| compound | space group | method | mean spacing of the layers [Å] |
|---|---|---|---|
| monoclinic V2PtTe6 | C2/m | r2SCAN+D3(BJ) | 6.058 |